We ran HSE06 on r²SCAN geometries on rhombohedral InGaZnO4 (R3m) with La substituting for 25% of the Zn (3.1×10²¹ dopants per cm³) (crystal with Ga and Zn in separate layers, periodic array of neutral dopants, at the undoped r2SCAN lattice, no spin-orbit coupling) (remark: this method missed its lab check) and found that its cc component of the optical mass tensor for undoped host bands rigidly filled to the same electron density is 1.05 m₀ and its optical mass tensor component normal to c for undoped host bands rigidly filled to the same electron density is 0.532 m₀.